Computed values

We ran PBEsol on rescaled r2SCAN geometries on Cl trapped at a vacancy of Al in Ti2AlC in P63/mmc (Cl next to 6 Ti and 6 Al) (remark: not checked against measurements) and found that its binding energy E$_b$ between the vacancy and the Cl interstitial (zero-point vibrations omitted, positive if binding is favourable) is 3.59 eV and its E$_b$(Cl–vacancy) for interstitial Cl (positive = bound, incl. r²SCAN ZPE) is 3.61 eV.